Calculated properties

| crystal | space group | functional | formation energy [eV/atom] |
|---|---|---|---|
| CN3V4 | Pmm2 | DFT-r2SCAN | -1.07 |